Computed values

With ωB97M-V/C-PCM//B3LYP-D4, we obtain for the aqueous cleavage of the Hf-O bond of Hf(OH)3-OHf(OH)3 (a cluster model of HfO2) by HF2⁻ (no further explicit waters, etchant at 1 mol/L, a path on which the metal first binds the new group) (remark: this method missed its lab check; includes the metal's uptake of water; the metal may hold too few waters; with so few waters the separated reactants lie too high, so the etchant seems too reactive; forms with a further bridge, which can be much lower, were left out) a ΔG<sub>PC</sub> relative to isolated reactants (T = 25 °C) of -87.1 kJ/mol.